First-principles data

AgGaPt2 in #123 / vdW-DF3-opt2 / volume per atom: 15.4 Å3/atom
In4SSe3 in #160, under uniaxial strain of +0.5% in the [11-20] direction / rVV10 (remark: without LO-TO splitting) / highest phonon wavenumber at q = 0 (without LO–TO splitting): 245 cm⁻¹
InAl3P2As2 in R3m, +1% biaxial strain in the (0001) plane / HSE / computed band-gap energy: 2.06 eV
BaO6V2 in #12 / GGA-PBEsol / volume per atom: 17.9 Å3/atom
monoclinic NO2 in #14, external pressure of 2 GPa / rVV10 / lowest zone-center optical phonon frequency (negative if imaginary): 56.33 cm⁻¹
H4PtSr2 in #139, (001)-plane biaxial strain: +2% / GGA-PBEsol (remark: without LO-TO splitting) / highest phonon wavenumber at q = 0 (without LO–TO splitting): 1997 cm⁻¹
B2C8HgN8 in #164, (0001)-plane biaxial strain: +3% / PBEsol+D3 / computed band-gap energy: 4.69 eV
La2SbTe in #123 / MS0 / volume per atom: 34.0 Å3/atom
CdLi2MgN2 in #160 / LDA / enthalpy of formation: -0.67 eV per atom
PtSnZr in #216 / HSE / computed band-gap energy: 1.31 eV
Hg2OTe in Cm / GGA-PBEsol / density of states within about 0.4 eV of the Fermi energy: 0.131 states/eV per atom / maximum zone-centre phonon frequency ω_max of the modelled cell: 378.8 cm⁻¹
AsBe2Ge2P3 in #5 / HSE / length of lattice vector a: 11.72 Å / b lattice parameter: 5.227 Å / c lattice constant: 5.233 Å / mass per unit volume: 3.833 g/cm^3 / avg. NN distance rNN: 2.217 Å / conventional-cell β: 116.5 degrees
AsMoP in #36 / GGA-PBEsol / compression modulus: 176 GPa
BaCl3S3Sr2Tl3 in #8, (001) in-plane biaxial strain of +2%, no out-of-plane cell relaxation / GGA-PBEsol / computed band-gap energy: 2.45 eV
Sc3GeTe2 in P-3m1 / GGA-PBEsol / lowest zone-center optical phonon frequency (negative if imaginary): 93.25 cm⁻¹ / ab-plane electron-phonon resistivity at 300 K: 30.63 μΩ cm / phonon contribution to the c-axis resistivity at 300 K: 28.59 μΩ cm / electron-phonon coupling constant λ: 0.282 / electron mean free path at 300 K: 7.061 nm
KLi2RbSe2 in #99, (110) in-plane biaxial strain of +3%, no out-of-plane cell relaxation / GGA-PBEsol (remark: without LO-TO splitting) / highest phonon wavenumber at q = 0 (without LO–TO splitting): 350 cm⁻¹
AgMgY2 in #99 / GGA-PBEsol / electron-phonon resistivity at 300 K: 83.1 μΩ cm
AuNaP2 in #8 / r²SCAN (remark: doubtful: it relaxed to a cell whose proportions differ from the given one's by over 8%) / electron effective mass: 0.26 mₑ
AuCuPt2 in #99 / GGA-PBEsol / volume per atom: 14.6 Å3/atom
YScV2O8 in I-4, -0.75% biaxial strain in the (001) plane / PET-MAD-S 1.6 (machine-learned potential) / volume per atom: 11.1 Å3/atom
CaClI in #12 / r2SCAN+D3(BJ) (remark: doubtful) / harmonic average of the effective mass of holes over crystal directions: 1.061 mₑ
HIRb2Se in #11 / PET-OMAD-S+D3(BJ) (machine-learned potential) (remark: doubtful: it relaxed to a cell whose proportions differ from the given one's by over 8%) / volume per atom: 31.7 Å3/atom
MnAu5 in Cmmm / GGA-PBEsol / compression modulus: 163 GPa
Mo3N4Ta in #164 / HSE / volume per atom: 10.0 Å3/atom
Ba2CdO3 in Immm / r²SCAN / enthalpy of formation: -2.18 eV per atom
BaGe2 in #141, fixed BaSi2 cell / GGA-PBEsol / density of states within about 0.2 eV of the Fermi energy: 0.317 states/eV per atom / orientationally averaged ρλ figure of merit: 30.10 10⁻¹⁶ Ω m² / bulk resistivity × MFP, basal plane: 26.75 10⁻¹⁶ Ω m²
Mg2SeTe in #123, +2.25% shear, axes [100] and [001] / r²SCAN / E(ε) − E(0): 1.448 meV atom⁻¹ / τ_shear: 0.880 GPa
BaLiSb2Sc in #119 / GGA-PBEsol / VRH shear modulus G: 19.89 GPa / modulus of elasticity (Hill average): 50.61 GPa / C11: 72.70 GPa / C12: 20.53 GPa / C13: 28.33 GPa / C33: 41.88 GPa
IrRh2W in #63 / LAK (remark: doubtful: it includes the strain energy of another functional's geometry) / enthalpy of formation: -0.25 eV per atom
OS3Si2 in #5, (010)-plane biaxial strain: +1% / HSE / lowest zone-center optical phonon frequency (negative if imaginary): 99.81 cm⁻¹
Co2NiRuSi8 in #123, (001)-plane biaxial strain: +2% / GGA-PBEsol / volume per atom: 13.3 Å3/atom
Au4Ba2GaIn2Zn in #21 / HISS / computed band-gap energy: 0.00 eV